Q: What does HSE06 on r²SCAN geometries give for V_Si at an undissociated 60° perfect dislocation in Si (elemental silicon) (Fd-3m) (Burgers vector 1/2⟨110⟩, line along ⟨110⟩, glide plane (111), core structure: glide set, with a 5/7 ring and its core atoms paired along the line, one defect per 15.4 Å of line) (remark: the same calculation in r2SCAN missed its lab check)?
A: The binding energy to the dislocation (positive = attractive) at a Fermi level 0.23 eV above the VBM is 3.64 eV and the binding energy to the dislocation (positive = attractive) at a Fermi level 0.73 eV above the VBM is 3.64 eV.

Task: estimate the HSE06 result for the vacancy-P pair (VSi–PGe) in zinc-blende Si0.5Ge0.5 (an ordered alloy, charge 0, spin 1/2, about Cs symmetry, nucleus: Ge with 4 Si at 2.40 to 2.41 Å, 3.99 Å from the atom with the most spin, mean of 2 alike).
Answer: local spin population from Voronoi analysis 0.037 electrons, l = 0 projected spin population in the atom's PAW sphere 0.003 electrons, p-projected spin magnetization within the atom's PAW sphere 0.020 electrons and d-orbital spin population in the atom's PAW sphere 0.001 electrons

Task: estimate the DD-r²SCAN result for a Be-for-C substitution (BeC) in 4H-carborundum (quasi-cubic C site, spin moment 1 μB in charge state +3 and 0 μB in charge state +2) (remark: it has rearranged away from the named sites; a lower electronic state was found; from an extrapolated curve; such barriers missed their lab check, and real ones can be far lower).
Answer: classical e⁻ capture barrier (CCD curve crossing, q_initial = +3) 1.45 eV

Q: What does PBEsol give for SiO2 (P3121) (α-quartz structure, in uniaxial strain normal to (0001), lateral lattice held)?
A: The true axial stress σt under 1.2% tensile strain is 1.10 GPa, the true axial stress σt under 3% tensile strain is 2.61 GPa, the true axial stress σt under 6% tensile strain is 5.19 GPa, the true axial stress σt under 7.5% tensile strain is 6.40 GPa, the true axial stress σt under 9% tensile strain is 7.77 GPa and the true axial stress σt under 10.5% tensile strain is 10.6 GPa.

Task: estimate the transition-state theory on rev-vdW-DF2//r²SCAN+rVV10 result for the reaction [C4H7O2]* + HfCp(NMe2)3 → NMe2* + [C4H7O2]Hf(C5H5)(NMe2)2* (HfCp(NMe2)3 = (cyclopentadienyl)tris(dimethylamido)hafnium) at a full inhibitor layer of butanoic acid (bound by nPrCOOH + OH* → C4H7O2* + H2O; 5.0 per nm²) on a-HfO2 (6.7 OH/nm²) (1.19 nm² surface unit cell, gas-phase pressure of 10 Pa) (remark: not checked against measurements; from a constrained structure, not a true saddle; one patch of a glass that a learned potential made; the final products' energy is unknown; with estimated vibrations).
Answer: log10 of the net rate per site in s⁻¹ at 150 °C, ignoring competing reactions -51.5, log10 of the net rate per site in s⁻¹ at 250 °C, ignoring competing reactions -43.0 and log10 of the net rate per site in s⁻¹ at 350 °C, ignoring competing reactions -37.2

Q: What does r²SCAN+rVV10 give for the etch step *OH + *OH → *O + H2O(g) (H2O forming from OH and a neighbouring OH; once the site has reacted with 2 HBr) on bare (100)-oriented MgO substrate (1.41 nm² surface cell) (remark: the saddle covers only a later part of the step)?
A: The change in surface-normal dipole per cell at the TS vs. the pre-reaction surface (outward positive) is 0.40 e Å.

Task: estimate the rev-vdW-DF2 result for the reaction CF2C(O)CHC(CF2)O* → CF2C(O)CHC(CF)O* + F* on Cu(111) (remark: this method missed its lab check).
Answer: forward barrier Ea,fwd, referenced to the adsorbed reactant 0.98 eV

Task: estimate the r²SCAN result for polar orthorhombic (Pca21) ZrO2 with Sn on 3.12% of the cation sites (stress-free, one quasi-random Zr31SnO64 cell, single domain, axis 1 the long one and 3 along the polarization as counted from fluorite) (remark: not checked against measurements).
Answer: stiffness coefficient C44 86 GPa, stiffness coefficient C55 79 GPa and stiffness coefficient C66 119 GPa

Task: estimate the B3LYP-D4/C-PCM with no outer waters result for aqueous [InBr(H2O)5]²⁺ (octahedral, singlet).
Answer: highest harmonic vibrational frequency 3795 cm⁻¹

Task: estimate the RPBE//rev-vdW-DF2 result for N2* → 2 N* on CN-precovered Mo(110) (5.3 CN/nm²) (surface cell area 1.12 nm²) (remark: the layer rearranges into a higher form than its reference, and a lower one may exist).
Answer: reverse Ea relative to isolated adsorbed products 2.67 eV and change in transition-state energy from the clean surface, with both energies relative to the gas 1.15 eV

Task: estimate the r²SCAN ΔSCF on r²SCAN+rVV10 geometries result for a C atom (bonded to 3 H and C; one of 3 alike) of intact adsorbed tBuCOOH on clean Ru(0001) surface (adsorption density 0.99 nm⁻²) (remark: not checked against measurements).
Answer: initial-state part of the C 1s shift (relative to C bonded to 3 H and C in gaseous tBuCOOH, after adding the adsorbate-free surface's work function) 0.92 eV

Q: What does r²SCAN+rVV10 give for a full inhibitor layer of benzotriazole (bound by benzotriazole + NH2* → C6H4N3* + NH3) on amorphous Si3N4 with 4.3 NH2 and 4.3 NH per 100 Å² of surface (supercell area 1.16 nm², surface density 3.4 molecules per nm²) (remark: one patch of a glass that a learned potential made; the slab has a lower form)?
A: The mean N-Si bond length to the surface is 1.82 Å, the mean net Bader charge of the largest adsorbed fragment per molecule is -0.84 e and the change in the cell's dipole moment from the uninhibited surface (positive if its positive end points outward) is -0.27 e Å.

Q: What does one-shot HSE06 on r²SCAN+rVV10 orbitals and geometries give for a vacuum-separated HfO2 (101) slab containing 6 cation planes and constructed from the tetragonal structure (space group P42/nmc) (indexed on a 3.6 × 3.6 × 5.2 Å cell, bare, doped with 1 Zr for Hf per 45 Å² cell, dopants in the outermost cation layer) (remark: not checked against measurements; the doped film is only metastable)?
A: The solution energy (taking up monoclinic ZrO2 and giving off monoclinic HfO2) is -0.148 eV per Zr.

Q: What does HSE06 on r²SCAN geometries give for an O atom (bonded to 1 In and 2 Ga; 3.83 Å from the defect) at an O vacancy holding two H (charge +2; as one H on metal and a hydroxyl; the missing O was bonded to 3 In; nearest metals In at 1.8 Å, In at 2.2 Å, In at 2.3 Å, In at 3.7 Å and In at 3.7 Å) in non-crystalline In-Ga oxide of metal composition In:Ga = 3:1 (remark: such values missed their lab check; a learned potential made the glass)?
A: The NQCC C_Q for ¹⁷O is 6.01 MHz.

Q: What does HSE06 on r²SCAN geometries give for a Zn atom (bonded to 4 O; 3.33 Å from the defect) at an O vacancy (charge +2; the missing O was bonded to 2 In and 1 Zn; nearest metals Zn at 2.0 Å, In at 2.3 Å, In at 2.6 Å, Ga at 3.2 Å and Zn at 3.3 Å) in a-In–Ga–Zn–O with cation ratio In:Ga:Zn = 3:1:2 (remark: such values missed their lab check; a learned potential made the glass)?
A: The ⁶⁷Zn quadrupolar coupling constant C_Q is 25.3 MHz.

Task: estimate the r²SCAN+rVV10//rev-vdW-DF2 result for cyclo[CH(SiI2)CHCHCHCH] adsorbed on Ni/Si-terminated NiSi(010) (axes b < a < c) (remark: the same calculation in rev-vdW-DF2 missed its lab check; a bond is so stretched that an adsorbate may be little more than its pieces).
Answer: formation energy ΔEf with respect to gaseous HI, SiH4, CH4 and H2 1.53 eV